First-principles data

## Ag2GeS3(1 0 0) [Cmc2_1], 5.8 Å slab
DFT-PBEsol results
surface energy γ: 0.21 J m-2

## ZrWC2(11-20) [P-6m2], 6.1 Å slab
AM05 results
remark: doubtful: it includes the strain energy of another functional's geometry
surface energy γ: 2.75 J m-2

## Pb4S2SeTe [R3m], (11-20) surface, 4.4 Å film
PET-OMAD-S (machine-learned potential) results
surface energy γ: 0.25 J m-2

## orthorhombic nickel monosilicide(0 0 1) [Pnma], 8.3 Å slab
DFT-PBEsol results
surface energy γ: 2.14 J m-2

## LiZnN (lithium zinc nitride) [F-43m], (1 1 0) surface, 10.3 Å slab
DFT-PBE results
remark: doubtful: it includes the strain energy of another functional's geometry
surface energy γ: 0.97 J m-2

## MgGeN2 (magnesium germanium nitride) [R-3m], (11-20) surface, 5.9 Å slab
DFT-PBE results
remark: doubtful: it includes the strain energy of another functional's geometry
surface energy γ: 1.67 J m-2

## Sn3Te2(0 1 0) [P2_1/m], 8.1 Å slab
DFT-PBEsol results
remark: doubtful: it includes the strain energy of another functional's geometry
surface energy γ: 0.30 J m-2

## Nb4TiN5(1 1 0) [I4/mmm], 8.8 Å slab
PET-MAD-S 1.6 (machine-learned potential) results
surface energy γ: 1.10 J m-2

## W2MoCrN4 [Cm], (010) surface, 7.1 Å film
SevenNet-l3i5 (machine-learned potential) results
surface energy γ: 1.84 J m-2

## ordered Zr0.5Ti0.5O2(1 0 0) [C2/m], 15.4 Å slab
DFT-PBE results
surface energy γ: 1.05 J m-2

## TaPtAl2(0 1 0) [Pmc2_1], 5.7 Å slab
DFT-r2SCAN results
remark: doubtful: it includes the strain energy of another functional's geometry
surface energy γ: 2.34 J m-2

## Sc2InGaN4 [P4/mmm], (110) surface, 6.7 Å film
DFT (LDA) results
remark: doubtful: it includes the strain energy of another functional's geometry
surface energy γ: 1.18 J m-2